With r²SCAN ΔSCF on HSE06 geometries, we obtain for an O atom (bonded to 2 Si at 1.63 Å with an angle of 135°; 4.0 Å from the defect's centre; 4.5 Å into the amorphous SiO2 from the other interface) at interstitial H (charge +1; 6.7 Å into the amorphous SiO2 from the interface) in a stack of HfO2 (monoclinic, (001) orientation) on SiO2 (amorphous) (remark: atoms' shifts narrowly missed their lab check; one small model of the interface) a defect-induced shift in the O 1s binding energy of the same atom of 0.77 eV.

With PBEsol ΔSCF on HSE06 geometries, we obtain for an O atom (bonded to 2 Al at 1.70 to 1.71 Å with an angle of 137°; 6.1 Å from the defect's centre; 3.6 Å into the amorphous Al2O3 from the other interface) at an O vacancy (charge 0; 6.7 Å into the amorphous Al2O3 from the interface) in a stack of Al2O3/Si(001) interface (remark: atoms' shifts narrowly missed their lab check; one small model of the interface; includes a wider rearrangement of the stack) a ΔBE(O 1s) vs. the interior mean of defect-free amorphous Al2O3 of -1.67 eV, an initial-state term of the O 1s XPS chemical shift, measured from the mean peak position within the amorphous Al2O3 layer of the model without the defect of -1.62 eV and an O 1s binding energy shift arising from final-state effects, relative to the average line inside the amorphous Al2O3 in the absence of the defect of -0.05 eV.